When the reaction O-H* + (O)2Zr(NEtMe)2* → (O)3Zr(NEtMe)* + HNEtMe (later ligand exchange; following O-H* + Zr(NEtMe)4 → O-Zr(NEtMe)3* + HNEtMe and then O-H* + O-Zr(NEtMe)3* → (O)2Zr(NEtMe)2* + HNEtMe; the grafted Zr is bonded to four O of the surface) on hydroxylated m-ZrO2(-111) with 4.5 bridging OH per nm² (1.33 nm² cell) is calculated with transition-state theory on HSE06-D3(BJ)//r²SCAN+rVV10 (remark: r2SCAN+rVV10 missed its lab check on barriers; may be largely strain; the products lie above the transition state), the log10 of k in s⁻¹ for the step from an intermediate over the barrier at 100 °C is 4.7, the log10 of k in s⁻¹ for the step from an intermediate over the barrier at 200 °C is 6.4, the log10 of k in s⁻¹ for the step from an intermediate over the barrier at 300 °C is 7.4 and the log10 of k in s⁻¹ for the step from an intermediate over the barrier at 400 °C is 8.2. We ran DD-PBE0 on HSE06 geometries on a C–C defect pair (C_{Si}–C_{Si}) in 3C-silicon carbide (space group F-43m) (3C polytype, charge +1, spin 1/2, about Cs symmetry, nucleus: Si with 4 C at 1.87 to 1.90 Å, 1.9 Å from the atom with the most spin, mean of 2 alike) and found that its net spin within the atom's Voronoi cell is 0.009 electrons. When Sc on the Hf site in hafnon (hafnium silicate) (charge +1, spin 1, about C1 symmetry, nucleus: Sc with 8 O at 2.05 to 2.77 Å, part of the defect, 2.29 Å from the atom with the most spin) is calculated with PBEsol on HSE06 geometries (remark: transition-metal guests' couplings missed their lab check; a lower, rearranged state exists), the Fermi contact hyperfine coupling of ⁴⁵Sc is -4.11 MHz and the ⁴⁵Sc dipolar hyperfine coupling constant T (A∥ = a_iso + 2T) is -0.19 MHz. When Al(C2H5)2Cl adsorbed on Al-terminated Al3Ta(110) is calculated with detailed balance with unit sticking on optB88-vdW//rev-vdW-DF2 (remark: the same calculation in rev-vdW-DF2 missed its lab check on binding energies; some starts fell apart, so it may be short-lived), the log10(k_des/s⁻¹) at 200 °C is 0.7. When F atom transfer from adsorbed AlF2I to the Al-terminated Ni2Al3(10-11) surface, leaving AlFI* is calculated with optB88-vdW//rev-vdW-DF2 (remark: this method puts whole depositions too far uphill), the ΔE of reaction with adsorbates at infinite separation is 0.32 eV. When an extra Re atom in amorphous Ru50Zr50 (relaxed from the largest voids, mean over sites) is calculated with r2SCAN (remark: this method missed its lab check; a learned potential made the glass; single hops understate the barrier to diffusion), the Em of the easiest single hop is 1.05 eV. We ran ωB97X-D3(BJ) on the transition state for the gas-phase protolysis reaction SiF2(CH3)2 + HF → SiF3CH3 + CH4 (singlet path) and found that its magnitude of the imaginary vibrational frequency is 929 cm-1, its Si–H bond length (additional bond between the reactants) is 1.80 Å, its Mayer bond order of the additional Si–H bond between the two reactants is 0.15 and its Hirshfeld group charge Q of the atoms originating from the first reactant is 0.08 e. When a coherent, periodic (110) multilayer of perovskite-phase SrTiO3 and SrHfO3 (3 and 1 cation planes in turn, stress-free, space group P21, pseudocubic axes a ≤ b) is calculated with PBEsol (remark: the same calculation in r2SCAN+rVV10 missed its lab check; the cell is polar, so this may be a frozen ferroelectric's response; omits the quantum motion that keeps real SrTiO3 non-polar), the soft phonon frequency for polarization along a is 43 cm-1, the frequency of the soft mode polarized along b is 43 cm-1, the soft-mode frequency along the c axis is 124 cm-1, the soft-mode fraction of the ionic dielectric constant along a is 0.10, the relative weight of the soft mode in the phonon part of the permittivity (E ∥ b) is 0.14 and the ratio of the soft-mode dielectric strength to the ionic permittivity along c is 0.11. When the reaction O-H* + SiHMe3 → O-SiMe3* + H2 (first ligand exchange) on hydroxylated α-Al2O3(0001) surface bearing 15.3 bridging OH per nm² (1.37 nm² cell) is calculated with r²SCAN+rVV10, the Si–O interatomic distance for the new bond in the product structure is 1.73 Å. When the reaction of Ti(CH3)Cl3 with CH3OH to form Ti(CH3O)(CH3)Cl2 and HCl in the gas phase is calculated with ωB97X-D3(BJ), the ΔS_rxn at 298 K and 1 bar is -1.2 J/(mol K) and the ΔZPE_rxn is -10.7 kJ/mol. When lanthanum interstitial in amorphous La2Si2O7 (charge +1, Fermi level at mid-gap, mean over cells' lowest sites) is calculated with HSE06 on r²SCAN geometries (remark: not checked against measurements; a learned potential made the glass), the solution energy relative to a free lanthanum atom is -6.03 eV. We ran r²SCAN+rVV10 with PBEsol's Born charges and ε∞ on TiO2 in the rutile structure with Ti partially replaced by Sc and W (2 and 1, respectively, in 16 formula units) (lowest arrangement found, stress-free, space group Cm, the ideal rutile cell's axes a ≤ b, single domain at 0 K and fixed strain) (remark: this method missed its lab check; the rutile cell can't hold a distortion that may lower it; a very soft mode makes the permittivity uncertain along one axis; functionals disagree on how polar it is; the cell is polar, so this may be a frozen ferroelectric's response; undoped rutile TiO2 comes out much too soft) and found that its orientationally averaged static dielectric constant is 436, its total (electronic + ionic) dielectric constant along a is 280, its static relative permittivity along the b axis is 280 and its c-axis static κ is 750. When an In atom (bonded to 6 O; 3.73 Å from the defect) at an O vacancy holding one H (charge -1; as H on metal; the missing O was bonded to 3 In and 1 Ga; nearest metals Ga at 1.9 Å, In at 2.4 Å, In at 2.6 Å, In at 2.7 Å and In at 3.1 Å) in amorphous In-Ga oxide (In:Ga = 1:1) is calculated with HSE06 on r²SCAN geometries (remark: such values missed their lab check, which had only other elements; a learned potential made the glass; it may ionize in a larger cell; metals trap two of the electrons, and in HSE06 such forms are almost never as stable as charge +1; includes a lasting rearrangement of the glass), the C_Q(¹¹⁵In) is 244 MHz. We ran r²SCAN with semicore states on an O atom (bonded to 1 In, 1 Ga and 2 Zn at 1.87 to 2.31 Å) in amorphous mixed oxide of indium, gallium and zinc in the atomic proportions 2:1:3 (defect-free, quenched sample 4) (remark: such values missed their lab check; a learned potential made the glass; the sign means little, as η is near 1) and found that its ¹⁷O quadrupole coupling C_Q (eQV_zz/h) is -2.85 MHz. When the reactant complex of the gas-phase oxidative addition WCp2 + Cl2 → WCp2Cl2 (triplet) is calculated with r²SCAN-D4//ωB97X-D3(BJ) (remark: not checked against measurements; strong spin-orbit coupling is left out), the H(298 K) − ΣH(free reactants, 298 K) is -11.5 kJ/mol. We ran rev-vdW-DF2 on cyclo-C(CH3)(O)CHCCHCH adsorbed on Rh(100) and found that its shortest O–Rh bond length between adsorbate and surface is 2.09 Å, its shortest C–Rh bond length between adsorbate and surface is 2.05 Å, its longest C–C bond in the adsorbed species is 1.55 Å and its C-O bond length of the adsorbed species is 1.48 Å. When the O atom (of those within 4 Å) whose 1s level changes most at an O vacancy (charge +2) in amorphous indium zinc oxide with an atomic In:Zn ratio of 1:3 is calculated with r2SCAN (remark: such values missed their lab check; a learned potential made the glass; some sites include a lasting rearrangement of the glass), the ¹⁷O C_Q magnitude (mean of 34 sites) is 2.71 MHz, the smallest absolute ¹⁷O NQCC (C_Q) of 34 oxygen sites is 1.31 MHz, the largest absolute ¹⁷O NQCC (C_Q) of 34 oxygen sites is 4.96 MHz, the ¹⁷O C_Q magnitude std. dev. (1σ, 34 sites) is 0.80 MHz, the mean abs(C_Q) of ¹⁷O bonded to 2 In and 2 Zn (8 sites) is 2.64 MHz and the mean abs(C_Q) of ¹⁷O bonded to 1 In and 3 Zn (14 sites) is 2.38 MHz. When an O atom (bonded to 3 In and 1 Zn; 2.44 Å from the defect) at an O vacancy (charge +2; the missing O was bonded to 2 In and 2 Zn; nearest metals Zn at 2.3 Å, Zn at 2.4 Å, In at 2.4 Å, In at 2.7 Å and Zn at 2.9 Å) in amorphous indium zinc oxide with an atomic In:Zn ratio of 1:5 is calculated with r2SCAN (remark: not checked against measurements; a learned potential made the glass; without the cell's charged background, about 0.2 eV higher per unit of positive charge; with the core hole its sign may differ), the initial-state O 1s core-level binding energy shift relative to the O average in the defect-free film is -0.15 eV and the defect-induced initial-state shift in the O 1s binding energy of the same atom is 0.08 eV. We ran optB88-vdW//rev-vdW-DF2 on RuCp2 adsorbed on Ru(10-15) precovered with 8.9 O per nm² (1.69 nm² cell) (remark: the same calculation in rev-vdW-DF2 missed its lab check on clean surfaces; the layer rearranges into a higher form than its reference, and a lower one may exist; an adsorbate's ring lies on the surface, and has nearly left its metal; the layer has a lower arrangement that the search missed; the search may have missed a lower arrangement of the layer) and found that its adsorption energy (negative values indicate binding) is -2.18 eV. When a 6-layer stack of WS2 in AbA BcB AbA CaC AbA BcB stacking (sites lettered from the bottom, anions in capitals) is calculated with optB86b-vdW (remark: not checked against measurements), the lattice parameter fixed to that of the isolated monolayer is 3.168 Å, the electrostatic potential of the top vacuum region relative to the bottom one is -57.3 mV and the vertical electric polarisation P_2D (upwards taken as positive) is -0.507 pC/m. When extra Si atom at an interstitial site near the SiO2/Si3N4 interface (6.6 Å into the amorphous Si3N4 from interface 2, bonded to 4 N at charge +4, bonded to 1 H + 2 N + 1 Si at charge -2) is calculated with r2SCAN (remark: one site in one model; one charge is only metastable; the glass itself may hold the carrier; its rebonding leaves an atom further out short of a bond; the defect moves or rebonds away from this site; not converged with the cell's size; the same calculation in HSE06 missed its lab check), the Et − Ev (+3/+2), a-Si3N4 is -0.07 eV. We ran LAK on r²SCAN geometries on an In atom (bonded to 6 O at 2.08 to 2.23 Å) in amorphous mixed oxide of indium, gallium and zinc in the atomic proportions 4:1:1 (defect-free, quenched sample 5) (remark: such values missed their lab check, which had only other elements; a learned potential made the glass) and found that its C_Q(¹¹⁵In) is 176 MHz. We ran r²SCAN+rVV10 on the etch step (*Si)(*SiH)2SiH + H2O(g) + H2O(g) → (*SiH)2SiH(OH) + *SiH + H2O(g) (H2O breaking the Si-Si back bond, with a second H2O as the proton's relay) on Si(110), with one H on each top Si atom (1.25 nm² cell) and found that its zero-point energy correction to the co-adsorption energy of the two reactant molecules is 0.12 eV and its vibrational zero-point energy of the separated products relative to that of the separated reactants is -0.01 eV. When the ligand transfer F* + Hhfac → hfac* + HF, which hands hfac to a top Si atom (originally bonded to 3 N and 1 F) on (0001)-oriented β-Si3N4 with a mixed surface termination of F (6.0 per nm²) and NH (6.0 per nm²) (1.50 nm² cell) is calculated with r²SCAN+rVV10 (remark: the product has a lower form), the difference in zero-point vibrational energy between the separated products and the separated reactants is -0.12 eV.